HSE06 hybrid DFT run on V_O+2F near the interface of a-SiO2 on a-InGaZnO4 (model 2), 5.7 Å from interface 2 on the amorphous SiO2 side (remark: one site in one model; not checked against measurements) finished: ΔE of the passivation reaction with F2 molecules as reference, EF = midgap of a-InGaZnO4 (ΔE < 0 exothermic) = -7.60 eV, passivation energy by reaction with 2 HF molecules and release of H2, negative if exothermic, Fermi level at midgap of amorphous InGaZnO4 = -1.79 eV
r2SCAN meta-GGA run on an O vacancy with added 2 F near the interface of amorphous Al2O3 on amorphous InGaZnO4, 2.0 Å into the amorphous Al2O3 from interface 1 (remark: one site in one model; a lower structure may be missing; not checked against measurements) finished: ΔE of the passivation reaction with F2 molecules as reference, EF = midgap of a-InGaZnO4 (ΔE < 0 exothermic) = -6.68 eV, passivation energy by reaction with 2 HF molecules and release of H2, negative if exothermic, Fermi level at midgap of amorphous InGaZnO4 = -1.04 eV